## CdSnAsP (space group No. 24)
G₀W₀@r2SCAN (with r2SCAN's spin-orbit coupling added) results
calculated minimum direct band gap (G0W0+SOC): 0.63 eV
calculated difference between the direct and fundamental band gaps (G0W0+SOC): 0.00 eV

## Ag2HgSnSe3S (space group No. 8)
G₀W₀@r2SCAN (with r2SCAN's spin-orbit coupling added) results
calculated minimum direct band gap (G0W0+SOC): 0.36 eV
calculated difference between the direct and fundamental band gaps (G0W0+SOC): 0.02 eV

## double perovskite strontium aluminum niobate
G₀W₀@r2SCAN (with r2SCAN's spin-orbit coupling added) results
calculated minimum direct band gap (G0W0+SOC): 5.07 eV
calculated difference between the direct and fundamental band gaps (G0W0+SOC): 0.00 eV

## CuPt-ordered GaAlAs2 (space group No. 160)
G₀W₀@r2SCAN (with r2SCAN's spin-orbit coupling added) results
calculated minimum direct band gap (G0W0+SOC): 1.89 eV
calculated difference between the direct and fundamental band gaps (G0W0+SOC): 0.00 eV

## TiW2O8 (space group No. 164)
G₀W₀@r2SCAN (with r2SCAN's spin-orbit coupling added) results
calculated minimum direct band gap (G0W0+SOC): 4.35 eV
calculated difference between the direct and fundamental band gaps (G0W0+SOC): 0.04 eV

## Ag2BeSiTe4 (space group No. 121)
G₀W₀@r2SCAN (with r2SCAN's spin-orbit coupling added) results
calculated minimum direct band gap (G0W0+SOC): 0.90 eV
calculated difference between the direct and fundamental band gaps (G0W0+SOC): 0.06 eV

## pyrite-type MgSe2
G₀W₀@r2SCAN (with r2SCAN's spin-orbit coupling added) results
calculated minimum direct band gap (G0W0+SOC): 3.39 eV
calculated difference between the direct and fundamental band gaps (G0W0+SOC): 0.16 eV

## BiScSe3 (space group No. 11)
G₀W₀@r2SCAN (with r2SCAN's spin-orbit coupling added) results
calculated minimum direct band gap (G0W0+SOC): 1.72 eV
calculated difference between the direct and fundamental band gaps (G0W0+SOC): 0.49 eV

## K2(SH)I (space group No. 11)
G₀W₀@r2SCAN (with r2SCAN's spin-orbit coupling added) results
calculated minimum direct band gap (G0W0+SOC): 6.11 eV
calculated difference between the direct and fundamental band gaps (G0W0+SOC): 0.00 eV

## CdIn4P4Se (space group R3m)
G₀W₀@r2SCAN (with r2SCAN's spin-orbit coupling added) results
calculated minimum direct band gap (G0W0+SOC): 1.26 eV
calculated difference between the direct and fundamental band gaps (G0W0+SOC): 0.00 eV

## Bi2MgHfO6 (space group No. 146)
G₀W₀@r2SCAN (with r2SCAN's spin-orbit coupling added) results
calculated minimum direct band gap (G0W0+SOC): 4.20 eV
calculated difference between the direct and fundamental band gaps (G0W0+SOC): 0.14 eV

## NaSbTe2 (space group No. 166)
G₀W₀@r2SCAN (with r2SCAN's spin-orbit coupling added) results
calculated minimum direct band gap (G0W0+SOC): 1.29 eV
calculated difference between the direct and fundamental band gaps (G0W0+SOC): 0.19 eV

## Bi4Se3S3 (space group No. 26)
G₀W₀@r2SCAN (with r2SCAN's spin-orbit coupling added) results
calculated minimum direct band gap (G0W0+SOC): 1.19 eV
calculated difference between the direct and fundamental band gaps (G0W0+SOC): 0.00 eV

## Sb(BF4)F4 (space group No. 14)
G₀W₀@r2SCAN (with r2SCAN's spin-orbit coupling added) results
calculated minimum direct band gap (G0W0+SOC): 9.97 eV
calculated difference between the direct and fundamental band gaps (G0W0+SOC): 0.04 eV

## GeSiS3 (space group P21/c)
G₀W₀@r2SCAN (with r2SCAN's spin-orbit coupling added) results
calculated minimum direct band gap (G0W0+SOC): 3.32 eV
calculated difference between the direct and fundamental band gaps (G0W0+SOC): 0.02 eV

## chalcopyrite ZnSiAs2 (space group I-42d)
G₀W₀@r2SCAN (with r2SCAN's spin-orbit coupling added) results
calculated minimum direct band gap (G0W0+SOC): 1.85 eV
calculated difference between the direct and fundamental band gaps (G0W0+SOC): 0.00 eV

## 2H-silver indium oxide
G₀W₀@r2SCAN (with r2SCAN's spin-orbit coupling added) results
calculated minimum direct band gap (G0W0+SOC): 2.67 eV
calculated difference between the direct and fundamental band gaps (G0W0+SOC): 0.91 eV

## AgIn5Se8 (space group No. 111)
G₀W₀@r2SCAN (with r2SCAN's spin-orbit coupling added) results
calculated minimum direct band gap (G0W0+SOC): 1.37 eV
calculated difference between the direct and fundamental band gaps (G0W0+SOC): 0.02 eV

## Ga3AsTeSe2 (space group No. 8)
G₀W₀@r2SCAN (with r2SCAN's spin-orbit coupling added) results
calculated minimum direct band gap (G0W0+SOC): 1.43 eV
calculated difference between the direct and fundamental band gaps (G0W0+SOC): 0.21 eV

## HgBe2S3 (space group No. 43)
G₀W₀@r2SCAN (with r2SCAN's spin-orbit coupling added) results
calculated minimum direct band gap (G0W0+SOC): 3.60 eV
calculated difference between the direct and fundamental band gaps (G0W0+SOC): 0.00 eV

## TeSe5 (space group No. 5)
G₀W₀@r2SCAN (with r2SCAN's spin-orbit coupling added) results
calculated minimum direct band gap (G0W0+SOC): 1.38 eV
calculated difference between the direct and fundamental band gaps (G0W0+SOC): 0.05 eV

## AlSiSe3 (space group No. 162)
G₀W₀@r2SCAN (with r2SCAN's spin-orbit coupling added) results
calculated minimum direct band gap (G0W0+SOC): 3.30 eV
calculated difference between the direct and fundamental band gaps (G0W0+SOC): 0.38 eV

## Rb2PbO2 (space group P-1)
G₀W₀@r2SCAN (with r2SCAN's spin-orbit coupling added) results
calculated minimum direct band gap (G0W0+SOC): 3.47 eV
calculated difference between the direct and fundamental band gaps (G0W0+SOC): 0.00 eV

## InGa2AlO6 (space group No. 15)
G₀W₀@r2SCAN (with r2SCAN's spin-orbit coupling added) results
calculated minimum direct band gap (G0W0+SOC): 4.63 eV
calculated difference between the direct and fundamental band gaps (G0W0+SOC): 0.05 eV

## Zn3BeS4 (space group I-42m)
G₀W₀@r2SCAN (with r2SCAN's spin-orbit coupling added) results
calculated minimum direct band gap (G0W0+SOC): 4.45 eV
calculated difference between the direct and fundamental band gaps (G0W0+SOC): 0.00 eV

## Zn5Al2S8 (space group I-4m2)
G₀W₀@r2SCAN (with r2SCAN's spin-orbit coupling added) results
calculated minimum direct band gap (G0W0+SOC): 4.07 eV
calculated difference between the direct and fundamental band gaps (G0W0+SOC): 0.00 eV

## Ag2MgGeTe4 (space group No. 82)
G₀W₀@r2SCAN (with r2SCAN's spin-orbit coupling added) results
calculated minimum direct band gap (G0W0+SOC): 1.04 eV
calculated difference between the direct and fundamental band gaps (G0W0+SOC): 0.00 eV

## InSbS2 (space group No. 11)
G₀W₀@r2SCAN (with r2SCAN's spin-orbit coupling added) results
calculated minimum direct band gap (G0W0+SOC): 0.83 eV
calculated difference between the direct and fundamental band gaps (G0W0+SOC): 0.05 eV

## BiGeTe3 (space group No. 148)
G₀W₀@r2SCAN (with r2SCAN's spin-orbit coupling added) results
calculated minimum direct band gap (G0W0+SOC): 0.50 eV
calculated difference between the direct and fundamental band gaps (G0W0+SOC): 0.00 eV

## orthorhombic perovskite PZO (space group No. 55)
G₀W₀@r2SCAN (with r2SCAN's spin-orbit coupling added) results
calculated minimum direct band gap (G0W0+SOC): 3.92 eV
calculated difference between the direct and fundamental band gaps (G0W0+SOC): 0.00 eV

## Ga3AlP4 (space group I-42m)
G₀W₀@r2SCAN (with r2SCAN's spin-orbit coupling added) results
calculated minimum direct band gap (G0W0+SOC): 2.46 eV
calculated difference between the direct and fundamental band gaps (G0W0+SOC): 0.02 eV

## Ca3PbSe4 (space group Pmmm)
G₀W₀@r2SCAN (with r2SCAN's spin-orbit coupling added) results
calculated minimum direct band gap (G0W0+SOC): 2.41 eV
calculated difference between the direct and fundamental band gaps (G0W0+SOC): 0.00 eV